Calculated properties

Compound; Symmetry; Method; ΔEf [eV/atom]
Ac4AsBrO8Si2; P2_1/m; r2SCAN+rVV10; -3.3
Ca10Cr9NiO40; C2; r2SCAN+U; -2.3
Ba2LaTh2Sb3S2; I4/mmm; r2SCAN+rVV10; -1.7
TiRuO3; R-3; r2SCAN+U+rVV10; -2.1
AlBaLaO6Ti; F-43m; HSE06; -3.3
HfN4O2RbZr4; P-6m2; r2SCAN; -2.1
InOSc2; Cmcm; r2SCAN+rVV10; -1.9
Tc3As; C2/m; PBEsol; -0.1